Formula  Functional  E$_{a}$ from the adsorbed reactant [eV]
decomposition of adsorbed CCHCHCCHCC to adsorbed CHCCHCC and adsorbed CHC on the Mo(110) surface  RPBE//rev-vdW-DF2  1.09
hydrogen loss from EtCp on Ru(10-11) (EtCp_ad → cyclo[C(CH$_{2}$CH$_{2}$)CHCHCHCH]_ad + H_ad)  RPBE//rev-vdW-DF2  0.64